{"compound": "α-quartz SiO2", "space_group": "P3221", "system": "Ga on Si's site next to Zr on Si's site", "method": "hybrid DFT (HSE06)", "remark": "shallow levels aren't counted", "lowest stable net charge [e]": -1}
{"compound": "corundum (Al2O3)", "system": "nearest-neighbor C_Al–Ga_Al pair", "method": "hybrid DFT (HSE06)", "Eb (Fermi energy at the valence band edge, energy released on pairing) [eV]": 0.05, "Eb (Fermi energy at mid-gap, energy released on pairing) [eV]": 0.17, "Eb (neutral defects, energy released on pairing) [eV]": 0.15}
{"compound": "Au2O7Se2", "space_group": "Pba2", "system": "F_O defect, Wyckoff position 2a (0, 0, 0.69)", "method": "r2SCAN+rVV10 with HSE06 band edges", "remark": "further charges may be stable", "no. of unpaired e⁻ (charge +1)": 0.00, "no. of unpaired e⁻ (charge 0)": 1, "no. of unpaired e⁻ (charge -1)": 2}
{"compound": "rhombohedral Al4C3", "system": "V_Al defect, Wyckoff position 6c at (0, 0, 0.29)", "method": "r2SCAN with HSE06 band edges", "full width at half maximum of the emission band at 300 K for hole capture at charge -3 [eV]": 0.42}
{"compound": "Ba2B4Se13", "space_group": "P2_1/c", "system": "I_Se defect, at (0.46, 0.23, 0.94) on a 4e lattice site", "method": "r2SCAN with HSE06 band edges", "emission FWHM at 300 K for electron capture in charge state 0 [eV]": 0.46}
{"compound": "stillwellite-type BaBPO5", "system": "V_Ba defect, optimal growth conditions for forming the defect", "method": "r2SCAN with HSE06 band edges", "defect formation energy at mid-gap [eV]": -0.62}
{"compound": "Rb2AgNbS4", "space_group": "Fddd", "system": "N on S's site", "method": "hybrid DFT (HSE06)", "remark": "further charges may be stable", "(0/-) thermodynamic transition level above the valence band edge [eV]": 0.89, "(0/-) thermodynamic transition level below the conduction band edge [eV]": 2.24}
{"compound": "wurtzite ZnO", "space_group": "P63mc", "system": "Ag on Zn's site, in the growth that favours it most", "method": "r2SCAN with HSE06 band edges", "remark": "further charges may be stable", "formation energy at the VBM for charge state 0 [eV]": 2.09, "formation energy at the VBM for charge state -1 [eV]": 3.53}
{"compound": "In2Sr3P4(010) surface", "space_group": "Pnnm", "system": "terminated by Sr over P, from the bulk band edges", "method": "hybrid DFT (HSE06)", "ionization energy [eV]": 3.1}
{"compound": "Rh2YGeSi(101) surface", "space_group": "I4mm", "system": "terminated by Y over Rh", "method": "DFT (r2SCAN)", "workfunction [eV]": 2.7}
{"compound": "Bi6Al2Ca5(120) surface", "space_group": "Pbam", "system": "terminated by a half-occupied layer of Ca over CaBi", "method": "r2SCAN+rVV10", "outward shift δz of outer Ca atoms with respect to mid-slab [angstrom]": -0.44}
{"compound": "C40 NbSi2", "space_group": "P6_222", "system": "dilute solid solution of gallium", "method": "DFT (r2SCAN)", "remark": "it replaces Si; with a chemical potential of -0.3 eV for the replaced atom", "E_sol relative to the pure solute element [eV]": 0.06}
{"compound": "V0.25Zr0.75N", "space_group": "Fm-3m", "system": "random solid solution", "method": "DFT (r2SCAN)", "⟨dNN(V–N)⟩ [angstrom]": 2.23, "⟨dNN(Zr–N)⟩ [angstrom]": 2.27}
{"compound": "Ni20Y6P13(10-10) surface", "space_group": "P-6", "system": "terminated by Ni over NiP", "method": "DFT (r2SCAN)", "workfunction [eV]": 4.1}
{"compound": "SnCuLa", "space_group": "P6_3/mmc", "system": "V_Cu× defect, Cu-rich limit", "method": "DFT (r2SCAN)", "formation energy [eV]": 0.7}
{"compound": "monoclinic HfO2", "space_group": "P21/c", "system": "Lu on Hf's site next to S on O's site", "method": "hybrid DFT (HSE06)", "remark": "Lu_Hf–S_O(+7) may not be converged; S_O(+8) may not be converged; a level of Lu_Hf–S_O may be missing", "Eb (Fermi level at the host's own trapped hole's level, energy released on pairing) [eV]": 1.38}
{"compound": "VFeB", "space_group": "P-62m", "system": "(11-21) surface, ending in FeB over V and, on the other side, ending in 2 B over 2 V", "method": "DFT (r2SCAN)", "average surface energy [J m⁻²]": 3.22, "mean direction-averaged surface stress (tensile positive) [N/m]": 1.8}
{"compound": "Na2Si2O5(110) surface", "space_group": "P2_1/c", "system": "terminated by O over Na2O3", "method": "DFT (r2SCAN)", "outward shift δz of outer O atoms with respect to mid-slab [angstrom]": -0.04}
{"compound": "CdYCsSe3", "space_group": "Cmcm", "system": "Zr_Y defect", "method": "r2SCAN+rVV10 with HSE06 band edges", "ZPL for capture of a valence-band hole (initial charge state 0) [eV]": 2.00, "reorganisation energy λ for hole capture by a centre of charge 0 [eV]": 0.41, "⟨ħω⟩ (h⁺ capture, initial q = 0) [meV]": 21, "lower bound on the HR factor for hole capture at charge 0": 19.8, "classical hole capture barrier from the configuration coordinate diagram (initial charge 0) [eV]": 1.53, "peak emission energy Eem for hole capture at charge 0 (if radiative) [eV]": 1.59}
{"compound": "Ba2MgGa3Al4", "space_group": "P-4m2", "system": "(100) surface, ending in BaGa2Al2 over BaMgGaAl2", "method": "DFT (r2SCAN)", "workfunction [eV]": 3.5}
{"compound": "Ti3GaC2", "space_group": "P63/mmc", "system": "(0001) surface, ending in Ga over Ti", "method": "DFT (r2SCAN)", "workfunction [eV]": 4.5}
{"compound": "YbB6(100) surface", "space_group": "Pm-3m", "system": "terminated by a half-occupied layer of Yb over B", "method": "DFT (r2SCAN)", "workfunction [eV]": 4.2, "observed": "YbB6 (Pm-3m): work function = 3.13 eV (Richardson constant 2.5 A/cm2K2)"}
{"compound": "Fe3MnHf2(01-12) surface", "space_group": "R-3m", "system": "terminated by a half-occupied layer of Hf over MnFe", "method": "DFT (r2SCAN)", "workfunction [eV]": 3.8}
{"compound": "K2ZrGe2O7", "space_group": "C2/c", "system": "Dy on K's site, in the growth that favours it most", "method": "r2SCAN with HSE06 band edges", "remark": "further charges may be stable", "formation energy at the VBM for charge state +2 [eV]": -4.80, "formation energy at the VBM for charge state +1 [eV]": -0.48, "formation energy at the VBM for charge state 0 [eV]": 2.91}
{"compound": "NbLi4KO5", "space_group": "P-1", "system": "V_K defect", "method": "r2SCAN with HSE06 band edges", "remark": "further charges may be stable", "no. of unpaired e⁻ (charge 0)": 1, "no. of unpaired e⁻ (charge -1)": 0.00}
{"compound": "AuLaBaTeSe2", "space_group": "Cmcm", "system": "V_Te defect", "method": "r2SCAN+rVV10 with HSE06 band edges", "remark": "further charges may be stable", "ZPL energy for electron capture by the +2 charge state [eV]": 1.30, "lattice relaxation energy for electron capture by the +2 charge state [eV]": 0.54, "average phonon energy for electron capture in charge state +2 [meV]": 10, "lower-bound Huang-Rhys factor for capture of an electron by the defect with charge +2": 56.5, "classical NMP barrier (e⁻ capture, initial charge state +2) [eV]": 0.26, "emission peak energy for radiative electron capture in charge state +2 [eV]": 0.76}
{"compound": "V3Al2C", "space_group": "P4132", "system": "(100) surface, ending in VC over Al and, on the other side, ending in Al over V", "method": "DFT (r2SCAN)", "average surface energy [J m⁻²]": 2.76, "mean direction-averaged surface stress (tensile positive) [N/m]": 1.3}
{"compound": "half-Heusler ErAuSn", "space_group": "F-43m", "system": "(100) surface, ending in half a plane of Au over ErSn", "method": "DFT (r2SCAN)", "remark": "4f levels left out", "average surface stress (fxx + fyy)/2 (positive in tension) [N/m]": 0.2}
{"compound": "La5Si2Bi2", "space_group": "Cmce", "system": "(110) surface, ending in La over La and Si and, on the other side, ending in La over Si", "method": "r2SCAN+rVV10", "average surface energy [J m⁻²]": 1.03, "mean direction-averaged surface stress (tensile positive) [N/m]": 1.1}
{"compound": "NiAs-type ScTe", "space_group": "P63/mmc", "method": "r2SCAN+rVV10", "heat of formation [eV per atom]": -1.4}
{"compound": "Sc7CoCl12(31-42) surface", "space_group": "R-3", "system": "terminated by Sc over CoSc5Cl12", "method": "DFT (r2SCAN)", "workfunction [eV]": 3.3}
{"compound": "CaSc2TiO6", "space_group": "R3", "system": "Sc vacancy, site 3a at 0 0 0.72, in the growth that favours it most", "method": "r2SCAN with HSE06 band edges", "remark": "further charges may be stable", "formation energy at the VBM for charge state +3 [eV]": 1.81, "formation energy at the VBM for charge state +2 [eV]": 2.27, "formation energy at the VBM for charge state +1 [eV]": 3.22, "formation energy at the VBM for charge state 0 [eV]": 4.36, "formation energy at the VBM for charge state -1 [eV]": 5.96, "formation energy at the VBM for charge state -3 [eV]": 9.08}